Simulation summary

r2SCAN meta-GGA run on amorphous In-Ga-Zn oxide (In:Ga:Zn = 2:3:1), In atom (bonded to 5 O; to 6 O without the defect; 2.02 Å from the defect) at an O vacancy (charge +2; the missing O was bonded to 1 In, 2 Ga and 1 Zn; nearest metals In at 2.0 Å, Ga at 2.0 Å, Zn at 2.2 Å, Ga at 2.4 Å and Ga at 3.4 Å) (remark: such values missed their lab check, which had only other elements; a learned potential made the glass; includes a lasting rearrangement of the glass; the sign means little, as η is near 1) finished: QCC C_Q for In-115 = 116 MHz, quadrupolar asymmetry parameter η_Q = 0.94
LAK on r2SCAN geometries run on amorphous In-Zn oxide (In:Zn = 5:1), In atom (bonded to 5 O; 3.42 Å from the defect) at an O vacancy (charge +2; the missing O was bonded to 3 In and 1 Zn; nearest metals In at 2.2 Å, In at 2.3 Å, Zn at 2.7 Å, In at 2.7 Å and In at 3.4 Å) (remark: such values missed their lab check, which had only other elements; a learned potential made the glass) finished: QCC C_Q for In-115 = 309 MHz
LAK on r2SCAN geometries run on a-In-Zn-O (cation ratio In:Zn = 2:1), In atom (bonded to 6 O; 3.82 Å from the defect) at an O vacancy (charge +2; the missing O was bonded to 3 In and 1 Zn; nearest metals In at 2.0 Å, Zn at 2.4 Å, In at 2.5 Å, In at 2.6 Å and Zn at 3.2 Å) (remark: such values missed their lab check, which had only other elements; a learned potential made the glass) finished: QCC C_Q for In-115 = -181 MHz
LAK on r2SCAN geometries run on amorphous multicomponent oxide with In, Ga and Zn cations in a mole ratio of 2:1:3, In atom (bonded to 6 O; 2.75 Å from the defect) at interstitial H (charge -1; as a hydroxyl; nearest metals Zn at 2.5 Å, In at 2.5 Å, Zn at 2.5 Å, Zn at 2.6 Å and In at 2.7 Å) (remark: such values missed their lab check, which had only other elements; a learned potential made the glass; it may ionize in a larger cell; metals trap two of the electrons, and in HSE06 such forms are almost never as stable as charge +1; the sign means little, as η is near 1) finished: QCC C_Q for In-115 = 212 MHz